DFT results

Formula; System; Functional; Remark; Result
hydroxyl-covered wurtzite-type ZnO(0001) bearing 5.6 bridge-bonded OH groups per square nanometer; "C atom (in C5H7O2; bonded to O and 2 C; one of 2 alike) of reacted acetylacetone (enol) (split into C5H7O2 (on Zn) and H (on O)), adsorbate coverage of 0.92 per nm²"; r²SCAN ΔSCF on r²SCAN+rVV10 geometries; "not checked against measurements; the slab has an unscreened polarization field; other products may be lower; less sure, as electrons probably drifted into a level that the hole pulls down"; "C 1s XPS chemical shift with respect to the C atom of gaseous acetylacetone that is bonded to O and 2 C and lies 1.25, 1.43 and 1.50 Å from its non-hydrogen neighbours -2.44 eV; final-state (screening) part of the C 1s shift (relative to C bonded to O and 2 C in gaseous Hacac, 1.25, 1.43 and 1.50 Å from its heavy neighbours) -1.69 eV"
α-cristobalite SiO2(101) with 4.9 Q³ silanols/nm²; "C atom (in C7H11HfO2; bonded to 3 H and O) of the adsorbed product of the step O-Hf(MeCp)2(OMe)* + H2O → O-Hf(MeCp)(OH)(OMe)* + MeCpH (earlier: Hf(MeCp)2Me(OMe) binds at O-H and loses Me as CH4), adsorbate coverage of 0.61 per nm²"; HSE06 ΔSCF on r²SCAN+rVV10 geometries; "not checked against measurements; the product may have lower forms"; core-level C 1s binding-energy shift (relative to C bonded to 3 H and O in gaseous Hf(MeCp)2Me(OMe)) 0.32 eV
O(2×1)/Mo(110) with threefold-hollow adsorption at θ_O = 0.5; "C atom (bonded to O and 2 C; one of 2 alike) of intact adsorbed acetylacetone (enol), adsorbate coverage of 0.89 per nm²"; PBEsol ΔSCF on r²SCAN+rVV10 geometries; "not checked against measurements; at best metastable, as a reacted form is lower"; core-level C 1s binding-energy shift (relative to C bonded to O and 2 C in gaseous Hacac, 1.31, 1.38 and 1.49 Å from its heavy neighbours, after adding the adsorbate-free surface's work function) -1.73 eV
surface-hydroxylated m-HfO2(-111) (2.3 OH_t and 2.3 OH_br per nm²); "C atom (in C3H8HfN; bonded to 3 H and C) of the adsorbed product of the step O-H* + (O)2Hf(NEtMe)2* → (O)3Hf(NEtMe)* + HNEtMe (earlier: Hf(NEtMe)4 binds at O-H and loses NEtMe as HNEtMe, then the grafted group loses NEtMe as HNEtMe to another O-H), adsorbate coverage of 0.76 per nm²"; HSE06 ΔSCF on r²SCAN+rVV10 geometries; "not checked against measurements; the product may have lower forms"; C 1s binding energy shift relative to C bonded to 3 H and one C in gas-phase Hf(NEtMe)4 0.05 eV